Compound	Symmetry	Case	Method	Remark	Formation energy [eV]
InPd2	C2/m	neutral vacancy on the palladium sublattice (next to 5 In and 7 Pd), 36-atom simulation cell, Pd-rich chemical potentials	PET-OMAD-S (machine-learned potential)	-	1.18
AlW2V3	P4/mmm	neutral tungsten-on-aluminum antisite defect, vs. pure elements, 24 atoms/cell	vdW-DF3-opt1	doubtful: it includes the strain energy of another functional's geometry	0.51
Cu9AuPt2	P4/mmm	neutral copper-on-gold antisite defect, vs. pure elements, 48 atoms/cell	r²SCAN	-	0.35
AlGa6Sb7	P1	neutral gallium-on-antimony antisite defect (site 2 of 7), vs. pure elements, 28 atoms/cell	OFR2	doubtful: it includes the strain energy of another functional's geometry	1.40
GaSc2Y2N5	R3m	neutral vacancy on the yttrium sublattice (site 2 of 2), vs. pure elements, 30 atoms/cell	r²SCAN	-	9.08
Bi4As3	R-3m	neutral Bi vacancy (6-fold site), 28-atom cell, Bi-rich	SevenNet-0 (machine-learned potential)	-	0.45
La8Ge5Sb	I-4	neutral La vacancy (9-fold site), 28-atom cell, from the pure elements	PET-OMAD-S (machine-learned potential)	-	2.16
Cu3AgCo	R3m	neutral vacancy on the copper sublattice (next to 3 Ag and 9 Cu), vs. pure elements, 35 atoms/cell	PET-OMat-S (machine-learned potential)	-	0.96
NaLaNiWO6	P21/m	neutral O vacancy (site 2 of 4), 40-atom cell, from the pure elements	HSE06	doubtful: it includes the strain energy of another functional's geometry	5.68
AlCoGd3S7	P63	neutral cobalt-on-gadolinium antisite defect, vs. pure elements, 24 atoms/cell	r²SCAN	doubtful: it includes the strain energy of another functional's geometry	5.68
SnGe13	Cm	neutral vacancy on the germanium sublattice (site 3 of 13), 42-atom simulation cell, Ge-rich chemical potentials	r²SCAN	doubtful	2.57
ordered InP0.375As0.625	R3m	neutral arsenic-on-phosphorus antisite defect (site 2 of 3), vs. pure elements, 48 atoms/cell	PET-OMat-S+D3(BJ) (machine-learned potential)	-	0.01